Simulation summary

compound & case & theory & remark & result \\
\hline
(0001) surface of ruthenium with a quarter monolayer of oxygen in a (2×2) array of hcp hollows, following uptake of 4.0 fluorine atoms per square nanometer & 1.01 nm² cell & r2SCAN+rVV10 & - & average Bader charge, before surface modification, on surface Ru atoms that receive 1 added F -0.01 e; mean atoms-in-molecules (AIM) Bader charge after the modification for surface Ru having 1 added F in its coordination shell 0.37 e; starting mean length of the surviving Ru–Ru back bonds at surface Ru to which 1 added F will be bonded 2.650 Å; dbb(Ru–Ru), mean over intact back bonds, after modification, surface Ru bonded to 1 added F 2.656 Å \\
a-TiO₂ with a surface OH coverage of 4.1 per nm² & MoCl5 adsorbed on a full inhibitor layer of aniline (bound by aniline + OH* → C6H6N* + H2O; 2.7 per nm²), less one molecule per cell,, 1.46 nm² cell & transition-state theory on r2SCAN+rVV10 & not checked against measurements; one patch of a glass that a learned potential made; with estimated vibrations & activation energy for molecular desorption from the Arrhenius equation at 400 °C 1.72 eV; log10(ν_des / s⁻¹) for desorption of the intact molecule at 400 °C 18.6; log10 of the rate coefficient for molecular desorption in s⁻¹ at 250 °C 2.0; log10 of the rate coefficient for molecular desorption in s⁻¹ at 400 °C 5.7; log10 of the rate coefficient for molecular desorption in s⁻¹ at 550 °C 8.0 \\
dried amorphous SiO₂ with 1.4 × 10¹⁴ free OH/cm² and strained, exposed surface Si & reaction [C6H5N]H* + HfCl4 → [C6H5N]HfCl3* + HCl at a full inhibitor layer of aniline (bound by aniline → C6H6N* + H*; 1.4 per nm²), 1.45 nm² cell, gas at 10 Pa & transition-state theory on ωB97M-V//r2SCAN+rVV10 & not checked against measurements; from a constrained structure, not a true saddle; one patch of a glass that a learned potential made; the slab has a lower form; with estimated vibrations & log10(r_net / s⁻¹) per site at 150 °C, competing reactions neglected -8.2; log10(r_net / s⁻¹) per site at 250 °C, competing reactions neglected -5.0; log10(r_net / s⁻¹) per site at 350 °C, competing reactions neglected -4.3 \\
amorphous multicomponent oxide with In, Ga and Zn cations in a mole ratio of 10:1:1 & 13 O atoms (those within 4 Å of the defect) at an O vacancy (charge 0; the missing O was bonded to 2 In and 1 Ga; nearest metals Ga at 1.8 Å, In at 2.1 Å, In at 2.6 Å, In at 3.1 Å and In at 3.2 Å) & r2SCAN & not checked against measurements; a learned potential made the glass; it may ionize in a larger cell & mean initial-state ΔEB(O 1s) relative to the same atoms with no defect 0.07 eV \\
HNEtMe adsorbed on fluorinated monoclinic HfO2(-111), with 18.3 F per nm² & coverage 0.76 per nm², intact & r2SCAN+rVV10 & the surface is metastable, as it has a lower form; a bond of the surface opens & Bader charge on the adsorbate (net, positive for electron loss) 0.21 e; vacuum level shift ΔE_vac due to adsorption -1.71 eV \\
amorphous Al2O3 with 7.2 OH per nm² & butanoic acid adsorbed, 1.11 nm² cell & optB88-vdW//r2SCAN+rVV10 & not checked against measurements; one patch of a glass that a learned potential made; the slab has a lower form & adsorption energy for molecular (undissociated) adsorption, negative if favorable -1.56 eV \\
an isolated pair of neutral S and Cl atoms & lowest electronic state found, relative to the separate atoms & scalar-relativistic r2SCAN & not checked against measurements & interatomic potential energy U(r) at r = 0.45 Å 904.8 eV; interatomic potential energy U(r) at r = 0.5 Å 674.1 eV; interatomic potential energy U(r) at r = 0.6 Å 403.0 eV; interatomic potential energy U(r) at r = 0.7 Å 260.6 eV; interatomic potential energy U(r) at r = 0.8 Å 175.1 eV; interatomic potential energy U(r) at r = 0.9 Å 117.1 eV \\
a free-standing (-111) film of 5 cation layers cut from monoclinic (P21/c) Hf0.5Zr0.5O2 & Hf and Zr in alternate planes, 2×1 cell, bare & LDA on r2SCAN+rVV10 geometries & not checked against measurements & surface formation energy (mean of both faces) 1.3 J/m²; E − E(bulk monoclinic P21/c) 368.5 meV per cation; unsigned vacuum potential jump ΔV_vac between opposite faces 0.00 eV \\
gaseous OsF2 & name: osmium difluoride & r2SCAN-D4//ωB97X-D3(BJ) & the triplet is spin-contaminated, so the true gap may differ much & triplet–quintet electronic energy gap, E(triplet) − E(quintet) 0.33 eV \\
amorphous SiOCN with 11% H (modelled as Si40O40N18C10H14) & reaction Si-N + NH3 → Si-NH2 + H-N of one molecule with one Si-N bond, at one 1.77 Å bond picked as typical, with the attacked Si bonded to 1 O, 2 N and 1 C, and the leaving N to 3 Si at angles of 107° and 122° to the bond & r2SCAN+rVV10 & this method missed its lab check on reaction energies; the glass is a bond-switching model; other bonds change too & net reaction energy E_rxn (reference: molecule in vacuum and empty glass matrix, negative values favorable) 1.41 eV \\
SiO₂/4H-SiC(11-20) & O atom (bonded to 2 Si at 1.61 Å with an angle of 144°; 4.6 Å from the defect's centre; 4.7 Å into the amorphous SiO2 from the interface) at an O vacancy (charge 0; 4.0 Å into the amorphous SiO2 from the interface) in a stack & HSE06 & one small model of the interface & net charge on O from ground-state IAO population analysis -0.93 e \\
hydrogen interstitial (H_i) in amorphous In-Zn oxide with In:Zn = 1:2 & mean over samples & DD-PBE0 + transition-state theory with r2SCAN prefactors & a learned potential made the glass; the activation energy is too high, to judge by measurements & log10 diffusion coefficient (cm²/s) of the defect with charge +1 at T = 100 °C -18.0; log10 diffusion coefficient (cm²/s) of the defect with charge +1 at T = 200 °C -14.4; log10 diffusion coefficient (cm²/s) of the defect with charge +1 at T = 300 °C -12.0; log10 diffusion coefficient (cm²/s) of the defect with charge +1 at T = 400 °C -10.4 \\
Si(001)-2×1 with adsorbed H on all spectator sites & band of the Ge-Si stretch of SiH3 bonded to Ge (mixed with the motion of the slab's own bonds; one mode per cell) at the reacting site after the step SiH3Cl(g) → SiH3* + Cl* (at the two atoms of one dimer (bare Ge and bare Ge)), 2.4 nm² cell & r2SCAN+rVV10 & the product may have lower forms & harmonic frequency 351 cm^-1; harmonic vibrational frequency upon H-to-D isotopic substitution 340 cm^-1 \\
amorphous oxide of In and Zn in the atomic ratio 1:1 & O atom (bonded to 2 In and 2 Zn at 1.93 to 2.30 Å), defect-free, quenched sample 1 & LAK on r2SCAN geometries & such values missed their lab check; a learned potential made the glass; the sign means little, as η is near 1 & ¹⁷O quadrupole coupling C_Q (eQV_zz/h) 1.15 MHz \\
Cu(111) (clean surface) & reaction Ru(EtCp)2 → Ru(EtCp)* + EtCp* (Ru(EtCp)2 = bis(ethylcyclopentadienyl)ruthenium) at a full inhibitor layer of iodoethane (bound by EtI → C2H5* + I*; 2.7 per nm²), less one molecule per cell,, 1.48 nm² cell, gas at 10 Pa & transition-state theory on rev-vdW-DF2//r2SCAN+rVV10 & not checked against measurements; an unconfirmed saddle; the inhibitors move aside, over an unknown barrier; with estimated vibrations & log10(r_net / s⁻¹) per site at 150 °C, competing reactions neglected -18.0; log10(r_net / s⁻¹) per site at 250 °C, competing reactions neglected -14.8; log10(r_net / s⁻¹) per site at 350 °C, competing reactions neglected -13.9 \\
polar o-phase (Pca21) ZrO₂ (011) film with 8 layers of metal ions and vacuum on both sides & polar axis c, at -1.5% biaxial strain, with 1 × (OH⁻ added on the positive face and H⁺ added on the negative face) per 37 Å² cell & r2SCAN+rVV10 & not checked against measurements & σ11 for bulk material strained to match the film (axis 1 along the 5.19 Å in-plane cell edge, tension positive) -6.21 GPa; in-plane stress perpendicular to the 5.19 Å cell edge in the bulk crystal at the same strain (tensile positive) -5.15 GPa; absolute off-diagonal in-plane stress σxy of the equally strained bulk crystal (x ∥ 5.19 Å lattice vector) 0.01 GPa; surface stress along the 5.19 Å cell edge (tensile positive) -0.06 N/m; tension-positive surface stress at right angles to the cell's 5.19 Å side 3.97 N/m; absolute shear surface stress along the 5.19 Å lattice vector 0.07 N/m \\
the aqueous cleavage of the Si-N bond of Si(NH2)2F-NHSiH3 (a cluster model of silicon nitride) by acid hydrolysis with H3O⁺ & 3 further explicit waters, etchant at 1 mol/L, associative path & ωB97M-V/C-PCM//B3LYP-D4 & this method missed its lab check & Gibbs free energy of association of the separated reactants into the reactant complex at 25 °C -9.7 kJ mol⁻¹; relative Gibbs energy of TS1 (Si-O formation, 25 °C, separated reactants taken as zero) 5.2 kJ mol⁻¹; G_rel of the 1st intermediate (adduct, T = 25 °C, referenced to separated reactants) -9.3 kJ mol⁻¹; relative Gibbs energy of TS2 (hydrogen transfer, 25 °C, separated reactants as zero) -5.9 kJ mol⁻¹; G_rel of intermediate 2 (adduct, 25 °C, reference: reactants at infinite separation) -10.7 kJ mol⁻¹; relative Gibbs energy of intermediate 3 (adduct, 25 °C, separated reactants = 0) -65.1 kJ mol⁻¹ \\
V_O with 2 added H near the a-HfO₂/a-In₃GaZn₂O₈ interface & 0.0 Å into the amorphous HfO2 from interface 2 & HSE06 & one site in one model; one charge is only metastable; the glass itself may hold the carrier; the passivant doesn't stay bonded at the defect; a nearby site is lower; a lower state of another sort isn't counted; includes a wider rearrangement of the stack; this method missed its lab check & +4/+2 trap level above the valence band edge of amorphous In₃GaZn₂O₈ 2.38 eV \\
zinc-blende BP & Al in an interstitial position (Alᵢ), charge +3 & HSE06 & from a small supercell, whose images affect the defect strongly & separation between the aluminum atom and each of its 4 nearest boron atoms 2.05 Å; radial force constant kr between Al and each of its 4 nearest B neighbours 8.8 eV/Å²; separation between the aluminum atom and each of its 6 nearest phosphorus atoms 2.38 Å; radial force constant kr between Al and each of its 6 nearest P neighbours 6.9 eV/Å² \\
O-site N dopant in a-InGaZnO₄ & at an O site originally bonded to Ga at 1.92 Å, Zn at 2.00 Å, Ga at 2.11 Å, In at 2.25 Å, Fermi level at the conduction band minimum, against ½N2 and ½O2 & HSE06 & a learned potential made the glass; not checked against measurements, and a related check on crystals missed; a single hole may be bound too weakly; one site in one model & formation energy of the defect in the 0 charge state 4.89 eV \\
4H-SiC(11-20) that is otherwise covered with H & reaction PH2* → PH* + H* (decomposition of an adsorbed fragment; the group's H moves to a surface C atom that is bonded to its site) at two bonded surface atoms (Si-PH2 and bare C), 1.07 nm² cell & r2SCAN+rVV10 & - & d(H–C) at the TS (bond formed) 1.55 Å; d(P–H) at the TS (bond cleaved) 1.67 Å; lower bound on the magnitude of the imaginary frequency at the transition state 1636 cm^-1 \\
a polycrystalline fcc Al interconnect line with a 1 nm nonconducting liner & trench twice as deep as wide, 295 K, diffuse walls, grains as long as the conductor is wide & r2SCAN + a Boltzmann-Landauer line model & not checked against measurements; some of the line model's inputs missed their lab checks & R_line per unit length at trench CD = 8 nm 1620 Ω/μm; R_line per unit length at trench CD = 10 nm 760 Ω/μm; R_line per unit length at trench CD = 15 nm 212 Ω/μm; R_line per unit length at trench CD = 20 nm 91.0 Ω/μm; R_line per unit length at trench CD = 50 nm 7.81 Ω/μm; R_line per unit length at trench CD = 12 nm 423 Ω/μm \\
amorphous In-Ga-Zn oxide (In:Ga:Zn = 4:2:3) & O atom (bonded to 1 Ga and 2 Zn at 1.82 to 1.96 Å), defect-free, quenched sample 4 & r2SCAN with semicore states & such values missed their lab check; a learned potential made the glass & ¹⁷O quadrupole coupling C_Q (eQV_zz/h) 5.79 MHz \\
gaseous BMe(NMe2) & name: (dimethylamido)(methyl)boron & B2GP-PLYP-D3(BJ)//ωB97X-D3(BJ) & not checked against measurements; more diffuse functions might bind the anion more; the ion is at best metastable & EA_ad -0.20 eV; vertical detachment energy (VDE) of the anion 0.01 eV \\